DFT results

Formula, Symmetry, Case, Method, Remark, Result, observed
NbSe2, -, "sheet, +1.5% biaxial strain in its plane", LDA, -, lowest optical phonon at the zone centre (negative if imaginary) 127.1 cm⁻¹, -
Sn3ZrSe8, P-3m1, -, MACE-MPA-0+D3(BJ) (machine-learned potential), -, lowest optical phonon at the zone centre (negative if imaginary) 14.75 cm⁻¹, -
fluorite-type SiO2, -, -, PBE, -, lowest optical phonon at the zone centre (negative if imaginary) 245.1 cm⁻¹; mean electronic relative permittivity 4.460, "SiO2 (α-quartz, P3121): electronic permittivity 2.4"
BaI2, R-3m, -, rVV10, -, lowest optical phonon at the zone centre (negative if imaginary) 25.29 cm⁻¹, -
monoclinic NiP2, C2/c, -, PBEsol, -, lowest optical phonon at the zone centre (negative if imaginary) 98.08 cm⁻¹, -
KAuO5, Ibam, -, MACE-MPA-0+D3(BJ) (machine-learned potential), doubtful: it relaxed to a cell whose proportions differ from the given one's by over 8%, lowest optical phonon at the zone centre (negative if imaginary) -519.7 cm⁻¹, -
Ti3Ge2Si, P63/mmc, -, PET-OMAD-S (machine-learned potential), -, lowest optical phonon at the zone centre (negative if imaginary) 75.23 cm⁻¹, -
BaSrZrPbO6, Pmmm, -, rVV10+U, -, lowest optical phonon at the zone centre (negative if imaginary) -139.9 cm⁻¹, -
Ba2TiPbO6, P4/mmm, -, PBE, -, lowest optical phonon at the zone centre (negative if imaginary) -318.5 cm⁻¹, -
CuPt-ordered InGaP2, R3m, -, PET-MAD-S 1.6 (machine-learned potential), -, lowest optical phonon at the zone centre (negative if imaginary) 65.78 cm⁻¹, -
HfNbO4, Pmmn, -, PBE, -, lowest optical phonon at the zone centre (negative if imaginary) -314.8 cm⁻¹, -
Li8TiO6, R-3, -, PBEsol, -, lowest optical phonon at the zone centre (negative if imaginary) 208.6 cm⁻¹; mean electronic relative permittivity 3.785; long-wavelength refractive index (mean over directions) 1.946; birefringence (extraordinary less ordinary index) 0.028, -
zincite (ZnO), -, +2% uniaxial strain along [11-20], Tersoff (force field), -, lowest optical phonon at the zone centre (negative if imaginary) 142.0 cm⁻¹, -
MnCoFe3Ni3, P-4m2, -, SevenNet-l3i5 (machine-learned potential), not the ground state, lowest optical phonon at the zone centre (negative if imaginary) 69.25 cm⁻¹, -
RePtSb, F-43m, on the lattice of MnPtSb, LDA, doubtful, lowest optical phonon at the zone centre (negative if imaginary) 95.26 cm⁻¹, -
NiTiF6, Fm-3m, on the lattice of NiZrF6, PET-OMat-S (machine-learned potential), -, lowest optical phonon at the zone centre (negative if imaginary) 90.58 cm⁻¹, -
WPCl, -, "freestanding sheet, +4% biaxial strain in its plane", PBEsol, -, lowest optical phonon at the zone centre (negative if imaginary) 204.6 cm⁻¹, -
VH2, Fm-3m, on the lattice of TiH2, PBEsol, -, lowest optical phonon at the zone centre (negative if imaginary) 969.9 cm⁻¹, -
YSc2N3, P-3m1, +2% uniaxial strain along [0001], PBEsol, -, lowest optical phonon at the zone centre (negative if imaginary) 146.0 cm⁻¹, -
ZrSiC2, R3m, +3% biaxial strain in the (0001) plane, PBE, -, lowest optical phonon at the zone centre (negative if imaginary) 147.9 cm⁻¹, -
Sn2HfTiO6, Amm2, -, PBEsol, -, lowest optical phonon at the zone centre (negative if imaginary) -99.62 cm⁻¹, -
Mg3ZnSe4, P4/mmm, -, optB88-vdW, -, lowest optical phonon at the zone centre (negative if imaginary) -79.12 cm⁻¹, -
anatase-type SnO2, -, -, PBE, -, lowest optical phonon at the zone centre (negative if imaginary) 141.6 cm⁻¹; mean electronic relative permittivity 4.302; long-wavelength refractive index (mean over directions) 2.074, "SnO2 (rutile, P42/mnm): electronic permittivity 4; SnO2 (tetragonal, P42/mnm): refractive index 1.997 (293 K)"
PbGeO3, Cmcm, -, MACE-MPA-0+D3(BJ) (machine-learned potential), -, lowest optical phonon at the zone centre (negative if imaginary) 52.01 cm⁻¹, -